CaTiCu2Ge (I-4m2, tetragonal) / HSE06 / formation enthalpy -0.21 eV atom⁻¹
YAgCuSi2 (I-4m2, tetragonal) / HSE06 / formation enthalpy -0.50 eV atom⁻¹
SrCaCdGa (F-43m, cubic) / r2SCAN / formation enthalpy -0.39 eV atom⁻¹
La2AgCd3 (P-6m2, hexagonal) / PBEsol+SOC (remark: doubtful: it includes the strain energy of another functional's geometry) / formation enthalpy -0.35 eV atom⁻¹
Zr3CuZn2 (P4/mmm) / PBEsol / formation enthalpy -0.23 eV atom⁻¹
Hf2GaN (P6_3/mmc, hexagonal) / LAK / formation enthalpy -1.15 eV atom⁻¹
full-Heusler Ba2AuSb / PBEsol / formation enthalpy -0.91 eV atom⁻¹
SrCa2Au (P4mm, tetragonal) / PBEsol / formation enthalpy -0.38 eV atom⁻¹
BaSrZr2O6 (P-6m2, hexagonal) / MACE-MPA-0 (machine-learned potential) / formation enthalpy -3.30 eV atom⁻¹
Mg2Sc2Rh3 (R-3m, rhombohedral) / r2SCAN / formation enthalpy -0.71 eV atom⁻¹
strontium telluride (P6_3/mmc, hexagonal) / HSE06 (remark: doubtful: it includes the strain energy of another functional's geometry) / formation enthalpy -1.89 eV atom⁻¹
Pb7C3 (Imm2, orthorhombic) / r²SCAN+rVV10+SOC / formation enthalpy 0.98 eV atom⁻¹